Simulation summary

Formula & Space group & Case & Method & Electronic density of states near the Fermi level (within about 0.4 eV) [states/eV per atom] \\
\hline
Mg$_{2}$HfPd$_{9}$ & P4/mmm, tetragonal & Cd dopant on a Mg site (Cd$_{Mg}$), substitution level 1/4 & r2SCAN meta-GGA & 0.745 \\
ZrMoN2 & P-6m2 & P substituting for N (next to 3 Mo and 2 Zr), 1 in 16 & DFT-LDA & 0.459 \\